Computed values

PET-MAD (a learned potential, unrelaxed) run on S substituting for Ge in the amorphous Ti0.50(Si,Ge)0.50 contact film on Si0.5Ge0.5 (site 6 with 5 Ti, 1 Ge and 1 Si neighbors, wide sample 4) finished: bulk-to-site segregation energy = -1.60 eV
PET-MAD (a learned potential, unrelaxed) run on Se-doped a-Ti0.50Si0.50/Si contact sample 16 (dopant on Si site 1, layer 1, coordination: 2 Ti + 4 Si) finished: bulk-to-site segregation energy = -1.13 eV
r2SCAN (VASP, relaxed, k points: 6) run on substitutional B on Si site 1 of plane 5, with 4 Si nearest neighbors, in sample 3 of an amorphous Ti0.50Si0.50 contact to Si finished: bulk-to-site segregation energy = -0.727 eV, change in n-type Schottky barrier height = 0.883 eV, ΔV on dopant incorporation = -10.7 Å3
PET-MAD (a learned potential, unrelaxed) run on Ga impurity occupying the Si site with 1 Ti, 1 Ge and 3 Si neighbours at the interface between Si0.5Ge0.5 and amorphous Ti0.50(Si,Ge)0.50 (plane 1, site 2, wide sample 9) finished: bulk-to-site segregation energy = -0.18 eV
r2SCAN (VASP, relaxed) run on Sb for Ge in plane 1 (site 3, with 2 Ge and 2 Si as neighbours) at a contact of amorphous Ti0.50(Si,Ge)0.50 on Si0.5Ge0.5, sample 7 finished: bulk-to-site segregation energy = -1.27 eV, change in n-type Schottky barrier height = -0.266 eV, ΔV on dopant incorporation = 13.1 Å3
PET-MAD (a learned potential, unrelaxed) run on S substituting for Si on the film side of the interface between Si and amorphous Ti0.50Si0.50 (sample 19, site 10, coordinated by 6 Ti and 2 Si) finished: bulk-to-site segregation energy = -0.664 eV
r2SCAN (VASP, relaxed, k points: 4) run on As substituting for Si on the film side of the interface between Si and amorphous Ti0.50Si0.50 (sample 4, site 1, coordinated by 1 Ti and 3 Si) finished: bulk-to-site segregation energy = -0.821 eV, change in n-type Schottky barrier height = 0.0116 eV, ΔV on dopant incorporation = 1.84 Å3
r2SCAN (VASP, relaxed) run on substitutional B on Si site 10 (5 Ti, 2 Ge and 2 Si neighbors) in the amorphous Ti0.33(Si,Ge)0.67 contact layer on Si0.5Ge0.5 (sample 3) finished: bulk-to-site segregation energy = -0.302 eV, change in n-type Schottky barrier height = 0.0024 eV, ΔV on dopant incorporation = -5.32 Å3
r2SCAN (VASP, relaxed, cutoff ev: 450, force limit: 0.01, spin orbit: False) run on substitutional Sn on Si site 4 of plane 5, with 4 Si nearest neighbors, in sample 4 of an amorphous Ti0.33Si0.67 contact to Si finished: bulk-to-site segregation energy = -0.0932 eV, change in n-type Schottky barrier height = -0.0182 eV, ΔV on dopant incorporation = 6.07 Å3
r2SCAN (our DFT code, unrelaxed) run on substitutional In on Si site 2 of plane 2, with 4 Si nearest neighbors, in sample 4 of an amorphous Ti0.33Si0.67 contact to Si finished: bulk-to-site segregation energy = -0.445 eV, change in n-type Schottky barrier height = 0.511 eV
HSE06 + SOC run on Ga substituting for Si on the film side of the interface between Si and amorphous Ti0.50Si0.50 (sample 15, site 8, coordinated by 7 Ti and 2 Si) finished: bulk-to-site segregation energy = -0.761 eV, change in n-type Schottky barrier height = -0.0804 eV
r2SCAN (VASP, relaxed, force limit: 0.01) run on sample 4 of an amorphous Ti0.33Si0.67 contact to Si with C inserted in a void within the film (site 1, without neighbours) finished: bulk-to-site segregation energy = -0.13 eV, change in n-type Schottky barrier height = -0.0445 eV, ΔV on dopant incorporation = 2.54 Å3
HSE06 + SOC run on In for Ge in plane 1 (site 3, with 3 Ti, 1 Ge and 2 Si as neighbours) at a contact of amorphous Ti0.62(Si,Ge)0.38 on Si0.5Ge0.5, sample 3 finished: bulk-to-site segregation energy = -0.629 eV, change in n-type Schottky barrier height = 0.008 eV
r2SCAN (our DFT code, unrelaxed) run on P_Ge on the film side of the a-Ti0.50(Si,Ge)0.50/Si0.5Ge0.5 contact (sample 4, site 3, neighbors: 4 Ti + 2 Ge + 1 Si) finished: bulk-to-site segregation energy = -1.14 eV, change in n-type Schottky barrier height = -0.0361 eV
r2SCAN (VASP, relaxed) run on selenium dopant replacing germanium at site 2 of atomic plane 2 (coordinated by 1 Ge and 3 Si) at the interface between Si0.5Ge0.5 and amorphous Ti0.50(Si,Ge)0.50, sample 10 finished: bulk-to-site segregation energy = -1.91 eV, change in n-type Schottky barrier height = -0.325 eV, ΔV on dopant incorporation = 7.80 Å3
HSE06 + SOC run on substitutional P on Si site 1 of plane 4, with 4 Si nearest neighbors, in sample 3 of an amorphous Ti0.50Si0.50 contact to Si finished: bulk-to-site segregation energy = -0.176 eV, change in n-type Schottky barrier height = -0.403 eV